Computed values

## γ-TeO2 in P212121
hybrid DFT (HSE06) results
net magnetization: 0.00 μ_B/atom

## NaCdBS3 in Cc
DFT (r2SCAN) results
net magnetization: 0.00 μ_B/atom

## PbMgS2 in R-3m
DFT (r2SCAN) results
net magnetization: 0.00 μ_B/atom

## Ba3Mg6Bi5Sb (barium magnesium bismuth antimonide) in P-3m1
DFT (r2SCAN) results
net magnetization: 0.00 μ_B/atom

## NaAg3Ti2Se6 (sodium silver titanium selenide) in P31m
r2SCAN+rVV10 results
net magnetization: 0.00 μ_B/atom

## ZrSc2GeN in Cmcm
DFT (r2SCAN) results
net magnetization: 0.00 μ_B/atom

## La9Bi7O16Se8 in Amm2
hybrid DFT (HSE06) results
net magnetization: 0.00 μ_B/atom

## HNO3 in Cm
r2SCAN+rVV10 results
net magnetization: 0.00 μ_B/atom

## CaPtGe (calcium platinum germanide) in P213
DFT-PBEsol results
net magnetization: 0.00 μ_B/atom

## SiSeS in I-42d
DFT (r2SCAN) results
net magnetization: 0.00 μ_B/atom

## Ta2B (ditantalum boride) in P42/mnm
DFT (r2SCAN) results
net magnetization: 0.00 μ_B/atom

## WRh intermetallic in P4/mmm
DFT (r2SCAN) results
net magnetization: 0.00 μ_B/atom